First-principles data

crystal; space group; system; method; remark; result
MoCdF6; No. 148; +1.6% (0001) biaxial strain, out-of-plane dimension fixed; HSE06; doubtful: it relaxed to a cell whose proportions differ from the given one's by over 8%; "largest spin moment on one atom 1.290 μB; energy relative to the unstrained cell 0.426 meV/atom; mean in-plane stress, positive in tension 0.308 GPa"
TaCr3Ag2S8; No. 166; up-up-down spin configuration; PBEsol+SOC; -; net magnetic moment 0.2 μB/atom
SnHfPb2O6; No. 123; -; evGW@r2SCAN; -; "onset of strong absorption (10 per μm) 4.204 eV; reflectance at 589 nm 17.47 %; refractive index at 589 nm 2.437; extinction coefficient at 589 nm 0.000; refractive index at 193 nm 2.672; extinction coefficient at 193 nm 1.394"
AuNi5; No. 123; -; r²SCAN; -; "transverse speed of sound in a polycrystal 2.545 km/s; elastic Debye temperature 373.3 K"